Pt2PdSe6 (P-31m) was studied in MN15-L, where its computed band gap equals 0.00 eV.

The (001) surface of Mn4CuS8 (F-43m) (9.2 Å film) was studied in PBEsol (remark: not the ground state; doubtful), where its net magnetic moment equals 0.23 μB per atom.

the LaZnNiGe2 (100) surface (I-4m2) (film 8.3 angstroms in thickness) was studied in PBEsol, where its surface energy equals 1.37 J/m².

Within LDA, the YNiAu (001) surface (P2_1/c) (film 10.3 angstroms in thickness) is found to have a work function of 3.82 eV.

the SrYSe2F (100) surface (P4/nmm) (film 6.1 angstroms in thickness) was studied in r2SCAN (remark: doubtful: it includes the strain energy of another functional's geometry), where its surface energy equals 0.91 J/m².

Within HSE06, a neutral Al interstitial in Hf2CoCu3Al2 (P3m1) (32-atom cell) is found to have a density of states within about 0.4 eV of the Fermi level of 0.289 states/eV per atom.

Within r2SCAN+D3(BJ), Pb substituting for In (site 2 of 5) in In5GaSe6 (P3m1) (1 in 20) (remark: doubtful: the moment doesn't fit the electron count, so bands are partly filled on this k-mesh) is found to have a net spin moment of the cell of 0.778 μB and a largest spin moment on one atom of 0.120 μB.

Within PBEsol, the CuZn2Al (100) surface (I4/mmm) (film 5.6 angstroms in thickness) is found to have a work function of 4.52 eV.

the Sr2Pb (001) surface (Pnma) (film 15.1 angstroms in thickness) was studied in LDA, where its computed band gap equals 0.00 eV.

Y5ZrSb6 (C2/m) was studied in PET-MAD-S 1.6 (machine-learned potential), where its formation energy equals -1.28 eV per atom.

Within MACE-MPA-0 (machine-learned potential), MgScNi (P-62m) is found to have a shear modulus (Hill average) of 28.89 GPa, a Young's modulus (Hill average) of 76.87 GPa, an elastic constant C11 of 103.4 GPa, an elastic constant C12 of 54.72 GPa, an elastic constant C13 of 67.08 GPa and an elastic constant C33 of 95.88 GPa.

Germanium incorporated on the gallium sublattice in Pt2AgGa (P4/mmm) (1-in-8 replacement) was studied in BLYP, where its density of states within about 0.4 eV of the Fermi level equals 0.261 states/eV per atom.

Within r2SCAN+rVV10, a neutral native bromine interstitial in RuBr3 (P6_3/mcm) (cell size N_atoms = 24) is found to have a largest shift of a host atom of 1.766 Å.

Within PBEsol, a neutral beryllium-site vacancy in BeCd3S2Te2 (R3m) (cell size N_atoms = 32) is found to have a computed widest gap near the Fermi level of 0.344 eV and a computed gap between filled and empty levels of 0.000 eV.

Ba3SnO (Imma) was studied in HSE03, where its computed gap between filled and empty levels equals 0.000 eV.

The (110) surface of TaMn2Si (Fm-3m) (4.1 Å film) was studied in PBEsol+SOC, where its density of states within about 0.2 eV of the Fermi level equals 0.827 states/eV per atom, its largest spin moment on one atom equals 1.654 μB and its largest orbital moment on one atom, in size equals 0.040 μB.